Calculated properties

amorphous oxide of Ga and Zn in the atomic ratio 1:5, Zn atom (with a share of the trapped electrons; neighbours O at 1.94, 2.10 and 2.14 Å; nearest metal Zn at 2.42 Å; 1.59 Å from the defect) at an O vacancy (charge 0; the missing O was bonded to 1 Ga and 2 Zn; nearest metals Zn at 1.6 Å, Zn at 1.6 Å, Ga at 2.4 Å, Zn at 2.7 Å and Zn at 2.8 Å) by LAK ΔSCF on r2SCAN geometries (remark: not checked against measurements; a learned potential made the glass) → core-level Zn 2p binding-energy shift (relative to its element's mean in the defect-free film) -0.31 eV
amorphous oxide of Ga and Zn in the atomic ratio 1:2, Zn atom (neighbours O at 1.91, 1.97 and 2.03 Å; H at 1.66 Å; nearest metal Zn at 2.83 Å; 1.66 Å from the defect) at an O vacancy holding one H (charge +1; as H on metal; the missing O was bonded to 4 Zn; nearest metals Zn at 1.7 Å, Zn at 1.9 Å, Zn at 2.1 Å, Zn at 2.4 Å and Zn at 3.4 Å) by LAK ΔSCF on r2SCAN geometries (remark: not checked against measurements; a learned potential made the glass; without the cell's charged background, about 0.2 eV higher per unit of positive charge) → core-level Zn 2p binding-energy shift (relative to its element's mean in the defect-free film) 0.49 eV
amorphous InGaZnO4 of low density (5.53 g/cm³), Zn atom (neighbours O at 1.87 and 1.98 Å; H at 1.59 Å; nearest metal Zn at 2.64 Å; 1.59 Å from the defect) at an O vacancy holding one H (charge -1; as H on metal; the missing O was bonded to 1 Ga and 2 Zn; nearest metals Zn at 1.2 Å, Zn at 1.8 Å, Ga at 1.9 Å, Zn at 3.3 Å and Ga at 3.8 Å) by LAK ΔSCF on r2SCAN geometries (remark: not checked against measurements; a learned potential made the glass; it may ionize in a larger cell; metals trap two of the electrons, and in HSE06 such forms are almost never as stable as charge +1; without the cell's charged background, about 0.2 eV higher per unit of positive charge) → core-level Zn 2p binding-energy shift (relative to its element's mean in the defect-free film) 0.16 eV
amorphous oxide of Ga and Zn in the atomic ratio 5:1, Zn atom (neighbours O at 1.88, 1.95, 2.00 and 2.07 Å; nearest metal Ga at 2.98 Å; 2.33 Å from the defect) at interstitial H (charge +1; as a hydroxyl; nearest metals Ga at 2.3 Å, Zn at 2.3 Å, Ga at 2.6 Å, Ga at 2.7 Å and Ga at 2.8 Å) by r2SCAN ΔSCF (remark: not checked against measurements; a learned potential made the glass; includes a lasting rearrangement of the glass; without the cell's charged background, about 0.2 eV higher per unit of positive charge) → core-level Zn 2p binding-energy shift (relative to its element's mean in the defect-free film) -0.02 eV
amorphous oxide of In and Zn in the atomic ratio 5:1, Zn atom (neighbours O at 1.96 and 1.97 Å; H at 1.64 Å; nearest metal Zn at 2.73 Å; 1.47 Å from the defect) at an O vacancy with one H 2.3 Å away (charge -1; as H on metal; the missing O was bonded to 1 In and 2 Zn; the metals nearest to the vacant site are Zn at 1.5 Å, Zn at 1.6 Å, In at 1.8 Å, In at 3.0 Å and In at 3.7 Å) by r2SCAN ΔSCF (remark: not checked against measurements; a learned potential made the glass; it may ionize in a larger cell; metals trap two of the electrons, and in HSE06 such forms are almost never as stable as charge +1; without the cell's charged background, about 0.2 eV higher per unit of positive charge) → core-level Zn 2p binding-energy shift (relative to its element's mean in the defect-free film) 0.08 eV
amorphous HfO2 on amorphous InGaZn4O7, Zn atom (bonded to 3 O at 1.86 to 1.91 Å; 2.9 Å from the defect's centre; 5.9 Å into the amorphous InGaZn4O7 from the interface) at an O vacancy (charge +2; 5.5 Å into the amorphous InGaZn4O7 from the interface) in a stack by HSE06 ΔSCF (remark: atoms' shifts narrowly missed their lab check; one small model of the interface; includes a wider rearrangement of the stack) → core-level Zn 2p binding-energy shift (relative to the same atom without the defect) 1.37 eV
amorphous oxide of In and Zn in the atomic ratio 1:5, Zn atom (with a share of the trapped electrons; neighbours O at 1.95 and 2.00 Å; nearest metal Zn at 2.37 Å; 4.43 Å from the defect) at interstitial H (charge -1; as a hydroxyl; nearest metals Zn at 2.4 Å, Zn at 2.5 Å, Zn at 2.7 Å, Zn at 2.8 Å and Zn at 2.8 Å) by LAK ΔSCF on r2SCAN geometries (remark: not checked against measurements; a learned potential made the glass; it may ionize in a larger cell; metals trap two of the electrons, and in HSE06 such forms are almost never as stable as charge +1; without the cell's charged background, about 0.2 eV higher per unit of positive charge) → core-level Zn 2p binding-energy shift (relative to its element's mean in the defect-free film) 0.21 eV
amorphous In-Ga-Zn oxide (In:Ga:Zn = 4:1:1), Zn atom (neighbours O at 1.91, 1.97 and 1.99 Å; H at 1.73 Å; nearest metal In at 2.95 Å; 1.73 Å from the defect) at interstitial H (charge -1; as H on metal; nearest metals Zn at 1.7 Å, In at 1.9 Å, In at 3.1 Å, Zn at 3.2 Å and In at 3.2 Å) by LAK ΔSCF on r2SCAN geometries (remark: not checked against measurements; a learned potential made the glass; usually not the lowest form at this charge; without the cell's charged background, about 0.2 eV higher per unit of positive charge) → core-level Zn 2p binding-energy shift (relative to its element's mean in the defect-free film) -0.32 eV
amorphous phase of In-Ga-Zn-O with 5:1:6 cation stoichiometry, metal with a share of the trapped electrons at an O vacancy (charge 0) by HSE06 ΔSCF on r2SCAN geometries (remark: not checked against measurements; a learned potential made the glass; some sites may ionize in a larger cell; some sites include a lasting rearrangement of the glass) → core-level Zn 2p binding-energy shift (relative to its element's mean in the defect-free film, lowest of 9 sites where that is Zn) -0.31 eV, core-level Zn 2p binding-energy shift (relative to its element's mean in the defect-free film, highest of 9 sites where that is Zn) 0.54 eV, scatter (1σ) of the core-level Zn 2p binding-energy shift (over 9 sites where that is Zn) 0.29 eV
amorphous In-Ga-Zn oxide (In:Ga:Zn = 1:1:2), Zn atom (with a share of the trapped electrons; neighbours O at 1.94, 2.05 and 2.23 Å; nearest metal In at 2.68 Å; 1.95 Å from the defect) at an O vacancy with one H 4.8 Å away (charge -1; as H on metal; the missing O was bonded to 1 In and 2 Zn; the metals nearest to the vacant site are In at 1.4 Å, Zn at 2.0 Å, Zn at 2.5 Å, Zn at 3.1 Å and Zn at 3.3 Å) by HSE06 ΔSCF on r2SCAN geometries (remark: not checked against measurements; a learned potential made the glass; metals trap two of the electrons, and in HSE06 such forms are almost never as stable as charge +1; without the cell's charged background, about 0.2 eV higher per unit of positive charge) → core-level Zn 2p binding-energy shift (relative to its element's mean in the defect-free film) 0.05 eV
amorphous In-Ga-Zn oxide (In:Ga:Zn = 5:1:3), Zn atom (neighbours O at 1.97, 2.04, 2.07 and 2.16 Å; H at 1.73 Å; nearest metal In at 2.99 Å; 1.52 Å from the defect) at an O vacancy holding one H (charge -1; as H on metal; the missing O was bonded to 1 In, 1 Ga and 1 Zn; nearest metals Zn at 1.5 Å, In at 2.1 Å, Ga at 2.5 Å, Zn at 3.3 Å and Zn at 3.4 Å) by r2SCAN ΔSCF (remark: not checked against measurements; a learned potential made the glass; it may ionize in a larger cell; metals trap two of the electrons, and in HSE06 such forms are almost never as stable as charge +1; without the cell's charged background, about 0.2 eV higher per unit of positive charge) → core-level Zn 2p binding-energy shift (relative to its element's mean in the defect-free film) -0.51 eV
amorphous Al2O3 film on amorphous InGaZnO4, Zn atom (bonded to 3 O at 1.92 to 2.22 Å and 1 Ga at 2.45 Å; 1.6 Å from the defect's centre; 0.7 Å into the amorphous InGaZnO4 from the interface) at an O vacancy (charge 0; 0.2 Å into the amorphous InGaZnO4 from the interface) in a stack by HSE06 ΔSCF (remark: atoms' shifts narrowly missed their lab check; one small model of the interface) → core-level Zn 2p binding-energy shift (relative to the mean line inside the amorphous InGaZnO4 without the defect) -0.44 eV